| compound | symmetry | system | functional | calculated energy gap between occupied and unoccupied states [eV] |
|---|---|---|---|---|
| trigonal PtS10Sn4 | P-3m1 | neutral Sn vacancy (V_Sn) (site 1 of 2), 45-atom supercell | HSE06+D3(BJ) | 0.556 |